Computed values

ZrHfCO (P4/mmm) was studied in SevenNet-0 (machine-learned potential) (remark: without LO-TO splitting), where its top zone-centre optical mode equals 488 cm-1.